First-principles data

crystal  space group  system  method  remark  result
La2Ni4AuSi3  P-4m2  -  SevenNet-l3i5 (machine-learned potential)  -  lowest optical phonon at the zone centre (negative if imaginary) 11.99 cm⁻¹
Sc3Li4  I4/mmm  -  PBEsol  -  lowest optical phonon at the zone centre (negative if imaginary) 69.21 cm⁻¹
Sr2CaNAs  P4/mmm  -  PET-OMat-S (machine-learned potential)  -  lowest optical phonon at the zone centre (negative if imaginary) 28.33 cm⁻¹
magnesium dichloride (MgCl2)  -  two-dimensional crystal, isotropic in-plane strain of +0.5%  r2SCAN  -  lowest optical phonon at the zone centre (negative if imaginary) 157.7 cm⁻¹
Hg3Ga2O6  R-3c  -  SevenNet-0+D3(BJ) (machine-learned potential)  -  lowest optical phonon at the zone centre (negative if imaginary) 31.40 cm⁻¹
MgZn3Se2Te2  Cmmm  -  PBEsol  -  lowest optical phonon at the zone centre (negative if imaginary) -85.02 cm⁻¹; reflectance at 589 nm 38.96 %; refractive index at 589 nm 4.227; extinction coefficient at 589 nm 0.616; refractive index at 193 nm 1.637; extinction coefficient at 193 nm 2.142
CsTcF6  R-3m  -  MACE-MPA-0 (machine-learned potential)  -  lowest optical phonon at the zone centre (negative if imaginary) 20.20 cm⁻¹
PdNi2BiIn6  Pm  -  SevenNet-0 (machine-learned potential)  -  lowest optical phonon at the zone centre (negative if imaginary) 20.15 cm⁻¹
Ti3Au2In  P4/mmm  -  PET-OMat-S (machine-learned potential)  -  lowest optical phonon at the zone centre (negative if imaginary) 58.48 cm⁻¹
Pb6SnSTe6  R3m  -  PET-OMAD-S (machine-learned potential)  -  lowest optical phonon at the zone centre (negative if imaginary) 23.44 cm⁻¹
NiCuAl  Imma  -  MACE-MPA-0 (machine-learned potential)  -  lowest optical phonon at the zone centre (negative if imaginary) -102.3 cm⁻¹
SrHg4Ge3  P4/mmm  -  PBEsol  -  lowest optical phonon at the zone centre (negative if imaginary) 15.39 cm⁻¹
C12H12S4  P21/c  at 0.5 GPa  PET-MAD-S 1.6+D3(BJ) (machine-learned potential)  -  lowest optical phonon at the zone centre (negative if imaginary) 16.79 cm⁻¹
Hf5Ga3  P4/mmm  -  PET-OMat-S (machine-learned potential)  doubtful: it relaxed to a cell whose proportions differ from the given one's by over 8%  lowest optical phonon at the zone centre (negative if imaginary) 48.65 cm⁻¹
H4MnBi3NS6  R3  -  PBEsol  -  lowest optical phonon at the zone centre (negative if imaginary) 45.33 cm⁻¹
Zn3HfRh8  P3m1  -  PBEsol  -  lowest optical phonon at the zone centre (negative if imaginary) -73.82 cm⁻¹